{"compound": "bare TiN(100)", "system": "tricarbonyl(trimethylenemethane)ruthenium adsorbed on a full inhibitor layer of pyrrole (bound by pyrrole → C4H4N* + ½ H2; 3.9 per nm²), 1.78 nm² cell", "method": "transition-state theory on rev-vdW-DF2//r2SCAN+rVV10", "remark": "not checked against measurements; its electronic state is in doubt; with estimated vibrations", "activation energy of non-dissociative desorption at 250 °C (Arrhenius) [eV]": 0.81, "decadic logarithm of the molecular desorption rate constant in s⁻¹ at 150 °C": 9.6, "decadic logarithm of the molecular desorption rate constant in s⁻¹ at 250 °C": 11.5, "decadic logarithm of the molecular desorption rate constant in s⁻¹ at 350 °C": 12.7}
{"compound": "bare Cu(111)", "system": "HfCl4 adsorbed on a full inhibitor layer of butyl(dimethylamino)dimethylsilane (bound by SiMe2(nBu)(NMe2) → SiC8H20N* + ½ H2; 1.3 per nm²), less one molecule per cell,, 1.48 nm² cell", "method": "transition-state theory on rev-vdW-DF2//r2SCAN+rVV10", "remark": "not checked against measurements; with estimated vibrations", "activation energy of non-dissociative desorption at 250 °C (Arrhenius) [eV]": 0.99, "decadic logarithm of the molecular desorption rate constant in s⁻¹ at 150 °C": 5.0, "decadic logarithm of the molecular desorption rate constant in s⁻¹ at 250 °C": 7.3, "decadic logarithm of the molecular desorption rate constant in s⁻¹ at 350 °C": 8.8}